We ran r2SCAN-D4/SMD//B3LYP-D4 on the aqueous oxidation of the Ge-Ge bond of Ge(OH)F2-GeH3 (a cluster model of germanium) by peracetic acid (3 further explicit waters, etchant at 1 mol/L, multistep oxidation) (remark: this method missed its lab check; in ωB97M-V/SMD it lies below a neighboring minimum, so is no barrier from that side) and found that its ΔG‡(TS2, H transfer) measured from the separated reactants at 25 °C is 35.3 kJ mol⁻¹.

When the breaking of the Ge-O bond in a cluster model of GeO2, Ge(OH)3-OGe(OH)3, on reaction with H3PO4 in the aqueous phase (microsolvated by 6 extra waters, 1 mol/L etchant, associative route) is calculated with r2SCAN-D4/SMD//B3LYP-D4 (remark: this method missed its lab check; in ωB97M-V/SMD it lies below a neighboring minimum, so is no barrier from that side), the ΔG‡(TS2, H transfer) measured from the separated reactants at 25 °C is 12.8 kJ mol⁻¹.

When the Ge–O bond-breaking reaction in acid hydrolysis of SiGe oxide with H3O⁺(aq), modeled by the Ge(OH)3-OSiH3 cluster (no added explicit waters, c(etchant) = 1 mol dm⁻³, via an associative pathway) is calculated with DLPNO-CCSD(T)/CBS//B3LYP-D4 plus ωB97M-V/SMD solvation (remark: this method missed its lab check; the vibrations don't confirm a saddle; with so few waters the separated reactants lie too high, so the etchant seems too reactive), the G_rel(TS2) at 25 °C (Ge–O bond rupture, isolated reactants = 0) is 48.3 kJ mol⁻¹.

We ran PBE0-D3(BJ)/SMD//B3LYP-D4 on the cleavage of the Si-H bond of SiH2(CH3)-H (a cluster model of hydrogen-rich SiC or SiCO) by HF2⁻ in aqueous solution (microsolvated by 3 extra waters, 1 mol/L etchant, associative route) (remark: this method missed its lab check; in ωB97M-V/SMD it lies below a neighboring minimum, so is no barrier from that side) and found that its ΔG(separated reactants → TS2) for Si–H bond cleavage with transfer of H at 25 °C is 73.0 kJ mol⁻¹.

When the aqueous cleavage of the Si-C bond of Si(OH)3-CH3 (a cluster model of a low-k organosilicate) by acid hydrolysis with H3O⁺ (1 further explicit water, etchant at 1 mol/L, dissociative path) is calculated with r2SCAN-D4/SMD//B3LYP-D4 (remark: this method missed its lab check; in ωB97M-V/SMD it lies below a neighboring minimum, so is no barrier from that side; with so few waters the separated reactants lie too high, so the etchant seems too reactive), the ΔG‡(TS2, H transfer) measured from the separated reactants at 25 °C is 121.7 kJ mol⁻¹.

When the aqueous-phase silicon–carbon bond oxidation of Si(OH)F2-CH3 (a model cluster for a low-dielectric-constant organosilicate) with H2O2 as the oxidant (3 additional explicit water molecules, 1 M etchant, stepwise oxidation) is calculated with ωB97M-V/SMD//B3LYP-D4 (remark: this method missed its lab check; probably too high, as this functional overestimates saddles with a long O-O bond), the free energy of the second transition state with respect to the isolated reactants, C–O bond making, Si–C bond breaking, O–O bond breaking and H transfer, 25 °C is 147.0 kJ mol⁻¹.

We ran ωB97M-V/C-PCM//B3LYP-D4 on the aqueous-phase breaking of the Si-Br bond of SiH3-Br by the F⁻ ion (microsolvated by 3 extra waters, 1 mol/L etchant, associative route) (remark: this method missed its lab check; no saddle was found, so a constrained structure stands in for it) and found that its G_rel(TS2) at 25 °C (Si–Br bond rupture, isolated reactants = 0) is -54.8 kJ mol⁻¹.

We ran ωB97M-V/C-PCM//B3LYP-D4 on the aqueous oxidation of the Si-H bond of Si(SiH3)3-H (a cluster model of silicon) by HO2⁻ (no further explicit waters, etchant at 1 mol/L, multistep oxidation) (remark: this method missed its lab check; probably too high, as this functional overestimates saddles with a long O-O bond; with so few waters the separated reactants lie too high, so the etchant seems too reactive) and found that its ΔG(TS2) vs. separated reactants (H–O forming, Si–H and O–O breaking, 25 °C) is 44.6 kJ mol⁻¹.

When the aqueous cleavage of the Ge-Si bond of GeH2(SiH3)-SiH3 (a cluster model of SiGe) by HF with H3O⁺ (3 further explicit waters, etchant at 1 mol/L, its parts already together, dissociative path) is calculated with PBE0-D3(BJ)/SMD//B3LYP-D4 (remark: this method missed its lab check; no saddle was found, so a constrained structure stands in for it), the ΔG(isolated reactants → TS2) at 25 °C (Ge-F formation and 2 H transfers in TS2) is 159.4 kJ mol⁻¹.

We ran r2SCAN-D4/SMD//B3LYP-D4 on the breaking of the Sn-O bond in a cluster model of SnO, Sn(OH)-OSnOH, on reaction with HF in the aqueous phase (1 M etchant, 3 more waters treated explicitly, bond from the metal to the incoming group forms first) (remark: this method missed its lab check; no saddle was found, so a constrained structure stands in for it; includes the metal's uptake of water; the metal may hold too few waters; forms with a further bridge, which can be much lower, were left out) and found that its G_rel(TS2) at 25 °C (Sn–O bond rupture, isolated reactants = 0) is -86.8 kJ mol⁻¹.

When the aqueous cleavage of the Si-O bond of Si-OH at a corner of the cage Si4O6, whose other corners bear H (a cluster model of SiO2) by water (3 additional explicit water molecules, pure water, associative mechanism) is calculated with PBE0-D3(BJ)/SMD//B3LYP-D4 (remark: this method missed its lab check; in ωB97M-V/SMD it lies below a neighboring minimum, so is no barrier from that side), the ΔG‡(TS2, H transfer) measured from the separated reactants at 25 °C is 34.2 kJ mol⁻¹ and the free energy of the third activated complex (H transfer) relative to the sum of the individual reactant free energies at 25 °C is 35.1 kJ mol⁻¹.

When the aqueous cleavage of the Si-Sb bond of Si(OH)3-SbH2 (a cluster model of antimony-doped silicon) by F⁻ (microsolvated by 3 extra waters, 1 mol/L etchant, associative route) is calculated with ωB97M-V/SMD//B3LYP-D4 (remark: this method missed its lab check; no saddle was found, so a constrained structure stands in for it), the G_rel(TS2) at 25 °C (Si–Sb bond rupture, isolated reactants = 0) is 16.6 kJ mol⁻¹.

We ran LC-ωPBE-D3(BJ)/SMD//B3LYP-D4 on the Br2-induced oxidation in water of the Cd–Te linkage in a Cd(OH)(H2O)2–TeH cluster representing CdTe (3 additional explicit water molecules, 1 M etchant, stepwise oxidation) (remark: this method missed its lab check; no saddle was found, so a constrained structure stands in for it; in ωB97M-V/SMD it lies below a neighboring minimum, so is no barrier from that side; a structure keeps a stray imaginary mode; includes the metal's uptake of water; the metal may hold too few waters) and found that its Gibbs free energy of TS2 (Br–Br bond cleavage) relative to the separated reactants at 25 °C is -95.0 kJ mol⁻¹.

We ran DLPNO-CCSD(T)/CBS//B3LYP-D4 plus ωB97M-V/SMD solvation on the aqueous reaction of water with the SiCN model cluster SiF3-N(CH3)2 that breaks the Si–N bond (3 additional explicit water molecules, pure water, associative mechanism) (remark: this method missed its lab check; in ωB97M-V/SMD it lies below a neighboring minimum, so is no barrier from that side; a structure keeps a stray imaginary mode) and found that its ΔG‡(TS2, H transfer) measured from the separated reactants at 25 °C is 40.4 kJ mol⁻¹.

When the aqueous cleavage of the Si-O bond of Si(OH)2-O in the ring Si(OH)2O(SiH2O)3 (a cluster model of SiO2) by two HF (3 further explicit waters, etchant at 1 mol/L, its parts already together, associative path) is calculated with PBE0-D3(BJ)/SMD//B3LYP-D4 (remark: this method missed its lab check; in ωB97M-V/SMD it lies below a neighboring minimum, so is no barrier from that side), the ΔG‡(TS2, H transfer) measured from the separated reactants at 25 °C is 32.9 kJ mol⁻¹.

When the aqueous cleavage of the Si-N bond of Si(NH2)(OH)2-NH2 (a cluster model of silicon nitride) by water (helped by H3PO4) (3 further explicit waters, etchant at 1 mol/L, associative path) is calculated with PBE0-D3(BJ)/SMD//B3LYP-D4 (remark: this method missed its lab check), the ΔG‡ of TS2 (2 H transfers) measured from the separated reactants at 25 °C is -21.6 kJ mol⁻¹.